Calculated properties

With ωB97M-V//ωB97X-D3(BJ), we obtain for the gas-phase dissociative electron attachment e⁻ + W(vtms)(CO)4 → W(CO)4⁻ + SiMe3(vinyl) (vtms: vinyltrimethylsilane) (remark: not checked against measurements) a thermodynamic threshold (T = 0 K) of 0.26 eV.